Simulation summary

HSE06-D3(BJ)//r²SCAN+rVV10 with a CCSD(T) cluster correction run on dimerized Si(100)-(2×1) with one terminal Si-F bond per dimer atom, etch step (*Si)2(*SiF)Si• + CH3Cl(g) → (*Si)2(*SiF)SiCl + CH3(g) (the dangling bond taking Cl from CH3Cl), computational cell spanning 1.18 nm² in the surface plane (remark: this method missed its lab check on barriers; semilocal DFT tends to lower or remove radicals' barriers) finished: activation energy from the adsorbed state = 0.57 eV, transition state energy ETS referenced to the free reactants = 0.23 eV, reverse barrier from the adsorbed products = 0.80 eV, max(E_later − E_earlier) over all pairs of states on the reaction pathway, desorption included = 0.57 eV
transition-state theory on RPBE//r²SCAN+rVV10 run on hydroxylated α-cristobalite SiO2(101) surface with a single-silanol density of 4.9 OH/nm², etch step (*O)3Si(OH) + HI(g) → (*O)3SiI + H2O(g) (HI replacing OH), simulation cell with a 1.63 nm² cross-section parallel to the surface (remark: r2SCAN+rVV10 missed its lab check on barriers) finished: log10 of the reaction rate per free site (s⁻¹) from the gas at 1 Torr and 25 °C = -20.0, log10 of the reaction rate per free site (s⁻¹) from the gas at 1 Torr and 250 °C = -10.6, log10 of the reaction rate per free site (s⁻¹) from the gas at 1 Torr and 600 °C = -5.5